amorphous HfO2 with 6.7 OH per nm², reaction O-H* + HfCp(NMe2)3 → O-Hf(C5H5)(NMe2)2* + HNMe2 (HfCp(NMe2)3 = (cyclopentadienyl)tris(dimethylamido)hafnium) at a full inhibitor layer of pivalic acid (bound by tBuCOOH + OH* → C5H9O2* + H2O; 3.3 per nm²), less one molecule per cell,, 1.19 nm² cell, gas at 10 Pa
functional: transition-state theory on optB88-vdW//r2SCAN+rVV10
remark: not checked against measurements; one patch of a glass that a learned potential made; with estimated vibrations
log10 of the first-order rate constant for reaction of the adsorbed species, in s⁻¹, at 250 °C: -15.0

amorphous Si₃N₄ with 4.3 NH₂ and 4.3 NH per 100 Å² of surface, reaction N-H* + HfCl4 → N-HfCl3* + HCl at a full inhibitor layer of trichloro(propyl)silane (bound by Si(nPr)Cl3 + H* → SiC3H7Cl2* + HCl; 2.6 per nm²), less one molecule per cell,, 1.16 nm² cell, gas at 10 Pa
functional: transition-state theory on optB88-vdW//r2SCAN+rVV10
remark: not checked against measurements; an unconfirmed saddle; its edge-sharing tetrahedra may be unusually reactive; one patch of a glass that a learned potential made; the slab has a lower form; with estimated vibrations
log10 of the first-order rate constant for reaction of the adsorbed species, in s⁻¹, at 250 °C: -2.3

amorphous Al2O3 with 7.2 OH per nm², reaction O-H* + Ru(tmm)(CO)3 → O-Ru(CO)3(tmm·H)* (Ru(tmm)(CO)3 = tricarbonyl(trimethylenemethane)ruthenium) at a full inhibitor layer of bis(dimethylamino)dimethylsilane (bound by SiMe2(NMe2)2 + H* → SiC4H12N* + C2H7N; 1.8 per nm²), 1.11 nm² cell, gas at 10 Pa
functional: transition-state theory on optB88-vdW//r2SCAN+rVV10
remark: not checked against measurements; an unconfirmed saddle; one patch of a glass that a learned potential made; the slab has a lower form; with estimated vibrations
log10 of the first-order rate constant for reaction of the adsorbed species, in s⁻¹, at 250 °C: -1.8

amorphous SiO2 with 4.1 OH per nm², reaction O-H* + Ru(dmbd)(CO)3 → O-Ru(CO)3(dmbd·H)* (Ru(dmbd)(CO)3 = tricarbonyl(2,3-dimethylbutadiene)ruthenium) at a full inhibitor layer of bis(dimethylamino)dimethylsilane (bound by SiMe2(NMe2)2 + H* → SiC4H12N* + C2H7N; 2.1 per nm²), less one molecule per cell,, 1.45 nm² cell, gas at 10 Pa
functional: transition-state theory on optB88-vdW//r2SCAN+rVV10
remark: not checked against measurements; one patch of a glass that a learned potential made; the reference layer relaxed to a lower form; the slab has a lower form; with estimated vibrations
log10 of the first-order rate constant for reaction of the adsorbed species, in s⁻¹, at 250 °C: -9.2